{"compound": "corundum (Al2O3)", "system": "interstitial nickel, net charge: +2, number of unpaired electrons: 2", "method": "r2SCAN + T-matrix", "remark": "not checked against measurements; the defect's scattering is probably a little low; a charged defect's resonance can depend on the cell's size; leaves out scattering by the defect's spin or reorientation", "minimum resonant phonon-scattering frequency, sharp or broad, from the phase shifts δ(ω) [THz]": 6.1}
{"compound": "rutile SnO2", "system": "interstitial magnesium, net charge +2 e", "method": "r2SCAN + T-matrix", "remark": "not checked against measurements; the defect's scattering is probably a little low; a charged defect's resonance can depend on the cell's size", "minimum resonant phonon-scattering frequency, sharp or broad, from the phase shifts δ(ω) [THz]": 3.0}
{"compound": "4H-SiC", "system": "oxygen dopant on a carbon site, 4H polytype, off-center O on the hexagonal C site, neutral charge state", "method": "r2SCAN + T-matrix", "remark": "not checked against measurements; rough, as a distortion around the defect is nearly unstable", "minimum resonant phonon-scattering frequency, sharp or broad, from the phase shifts δ(ω) [THz]": 2.8}